DFT results

Formula  Space group  Method  Remark  Result
SrAu2GeSe4  I222  r²SCAN+SOC  The undoped crystal's own electrons and holes change the coefficient by 10 μV/K or more up to 10¹⁸ per cm³ at 900 K, and the second set's often at heavier doping and lower temperature too. Those values hang on the gap, and on giving electrons and holes the same relaxation time. r2SCAN usually makes a gap too narrow. HSE06 gives these bands a gap of 1.11 eV  undoped electrical conductivity over relaxation time along the a axis at 600 K 0.0027 ×10¹⁸ per Ω m s; undoped electrical conductivity over relaxation time along the a axis at 900 K 0.052 ×10¹⁸ per Ω m s; conductivity-to-relaxation-time ratio (undoped, b direction, 600 K) 0.0040 ×10¹⁸ per Ω m s; conductivity-to-relaxation-time ratio (undoped, b direction, 900 K) 0.070 ×10¹⁸ per Ω m s; undoped conductivity σ along lattice vector c divided by scattering time τ at 600 K 0.0048 ×10¹⁸ per Ω m s; undoped conductivity σ along lattice vector c divided by scattering time τ at 900 K 0.087 ×10¹⁸ per Ω m s
Hf2TiS6  C2/m  r²SCAN+SOC  The undoped crystal's own electrons and holes change the coefficient by 10 μV/K or more up to 10¹⁸ per cm³ at 600 K and up to 10¹⁹ at 900 K, and the second set's often at heavier doping and lower temperature too. Those values hang on the gap, and on giving electrons and holes the same relaxation time. r2SCAN usually makes a gap too narrow. HSE06 gives these bands a gap of 1.28 eV  σ/τ at zero doping and T = 600 K 0.018 ×10¹⁸ per Ω m s; σ/τ at zero doping and T = 900 K 0.30 ×10¹⁸ per Ω m s
Ca2ZnBi2  Cmc21  HSE06+SOC  -  undoped conductivity σ along lattice vector c divided by scattering time τ at 300 K 4.0 ×10¹⁸ per Ω m s; undoped conductivity σ along lattice vector c divided by scattering time τ at 600 K 5.0 ×10¹⁸ per Ω m s; undoped conductivity σ along lattice vector c divided by scattering time τ at 900 K 6.4 ×10¹⁸ per Ω m s
lanthanum ditelluride (LaTe2)  Pma2  r²SCAN+SOC  The undoped crystal's own electrons and holes change the coefficient by 10 μV/K or more up to 10²⁰ per cm³ at 300 K, up to 10²⁰ at 600 K and up to 10²⁰ at 900 K, and the second set's often at heavier doping and lower temperature too. Those values hang on the overlap, and on giving electrons and holes the same relaxation time. r2SCAN can close a real gap. HSE06 gives these bands no gap  σ/τ at zero doping and T = 300 K 22 ×10¹⁸ per Ω m s; σ/τ at zero doping and T = 600 K 36 ×10¹⁸ per Ω m s; σ/τ at zero doping and T = 900 K 50 ×10¹⁸ per Ω m s
tantalum nickel sulfide (Ta2NiS5)  Cmcm  r²SCAN+SOC  The undoped crystal's own electrons and holes change the coefficient by 10 μV/K or more up to 10²⁰ per cm³ at 300 K, up to 10²⁰ at 600 K and up to 10²¹ at 900 K, and the second set's often at heavier doping and lower temperature too. Those values, of which some even have their sign reversed, hang on the gap, and on giving electrons and holes the same relaxation time. r2SCAN usually makes a gap too narrow. HSE06 gives these bands a gap of 0.46 eV  undoped electrical conductivity over relaxation time along the a axis at 300 K 14 ×10¹⁸ per Ω m s; undoped electrical conductivity over relaxation time along the a axis at 600 K 29 ×10¹⁸ per Ω m s; undoped electrical conductivity over relaxation time along the a axis at 900 K 41 ×10¹⁸ per Ω m s; conductivity-to-relaxation-time ratio (undoped, b direction, 300 K) 0.16 ×10¹⁸ per Ω m s; conductivity-to-relaxation-time ratio (undoped, b direction, 600 K) 0.29 ×10¹⁸ per Ω m s; conductivity-to-relaxation-time ratio (undoped, b direction, 900 K) 0.44 ×10¹⁸ per Ω m s
Au2P3  C2/m  r²SCAN+SOC  The undoped crystal's own electrons and holes change the coefficient by 10 μV/K or more up to 10²⁰ per cm³ at 300 K, up to 10²⁰ at 600 K and up to 10²⁰ at 900 K, and the second set's often at heavier doping and lower temperature too. Those values hang on the overlap, and on giving electrons and holes the same relaxation time. r2SCAN can close a real gap. HSE06 gives these bands no gap  smallest principal value of intrinsic σ/τ at 300 K 3.7 ×10¹⁸ per Ω m s; smallest principal value of intrinsic σ/τ at 600 K 4.4 ×10¹⁸ per Ω m s; smallest principal value of intrinsic σ/τ at 900 K 5.8 ×10¹⁸ per Ω m s
Zr2NiP2  P63/mmc  r²SCAN+SOC  The undoped crystal's own electrons and holes change the coefficient by 10 μV/K or more up to 10²¹ per cm³ at 300 K, up to 10²¹ at 600 K and up to 10²¹ at 900 K, and the second set's often at heavier doping and lower temperature too. Those values, of which some even have their sign reversed, hang on the overlap, and on giving electrons and holes the same relaxation time. r2SCAN can close a real gap. HSE06 gives these bands no gap  undoped electrical conductivity over relaxation time along the a axis at 300 K 120 ×10¹⁸ per Ω m s; undoped electrical conductivity over relaxation time along the a axis at 600 K 120 ×10¹⁸ per Ω m s; undoped electrical conductivity over relaxation time along the a axis at 900 K 130 ×10¹⁸ per Ω m s; undoped conductivity σ along lattice vector c divided by scattering time τ at 300 K 100 ×10¹⁸ per Ω m s; undoped conductivity σ along lattice vector c divided by scattering time τ at 600 K 110 ×10¹⁸ per Ω m s; undoped conductivity σ along lattice vector c divided by scattering time τ at 900 K 120 ×10¹⁸ per Ω m s
Sr3Ge2N2  P21/m  HSE06+SOC  -  smallest principal value of intrinsic σ/τ at 300 K 5.2 ×10¹⁸ per Ω m s; smallest principal value of intrinsic σ/τ at 600 K 5.2 ×10¹⁸ per Ω m s; smallest principal value of intrinsic σ/τ at 900 K 5.3 ×10¹⁸ per Ω m s
CdZn4Te4S  Imm2  HSE06+SOC  -  σ/τ at zero doping and T = 900 K 4.5e-05 ×10¹⁸ per Ω m s
BeSiSb2  I-42d  r²SCAN+SOC  The undoped crystal's own electrons and holes change the coefficient by 10 μV/K or more up to 10¹⁸ per cm³ at 600 K and up to 10¹⁹ at 900 K, and the second set's often at heavier doping and lower temperature too. Those values hang on the gap, and on giving electrons and holes the same relaxation time. r2SCAN usually makes a gap too narrow. HSE06 gives these bands a gap of 0.73 eV  undoped electrical conductivity over relaxation time along the a axis at 300 K 0.00034 ×10¹⁸ per Ω m s; undoped electrical conductivity over relaxation time along the a axis at 600 K 0.069 ×10¹⁸ per Ω m s; undoped electrical conductivity over relaxation time along the a axis at 900 K 0.53 ×10¹⁸ per Ω m s; undoped conductivity σ along lattice vector c divided by scattering time τ at 300 K 0.00028 ×10¹⁸ per Ω m s; undoped conductivity σ along lattice vector c divided by scattering time τ at 600 K 0.058 ×10¹⁸ per Ω m s; undoped conductivity σ along lattice vector c divided by scattering time τ at 900 K 0.46 ×10¹⁸ per Ω m s
AgCu2AsS4  I-42m  r²SCAN+SOC  The undoped crystal's own electrons and holes change the coefficient by 10 μV/K or more up to 10¹⁹ per cm³ at 600 K and up to 10²⁰ at 900 K, and the second set's often at heavier doping and lower temperature too. Those values hang on the gap, and on giving electrons and holes the same relaxation time. r2SCAN usually makes a gap too narrow. HSE06 gives these bands a gap of 1.21 eV  σ/τ at zero doping and T = 300 K 0.00045 ×10¹⁸ per Ω m s; σ/τ at zero doping and T = 600 K 0.076 ×10¹⁸ per Ω m s; σ/τ at zero doping and T = 900 K 0.62 ×10¹⁸ per Ω m s
Ba2SnSbAs  P21/m  HSE06+SOC  -  σ/τ at zero doping and T = 300 K 0.0064 ×10¹⁸ per Ω m s; σ/τ at zero doping and T = 600 K 0.25 ×10¹⁸ per Ω m s; σ/τ at zero doping and T = 900 K 1.1 ×10¹⁸ per Ω m s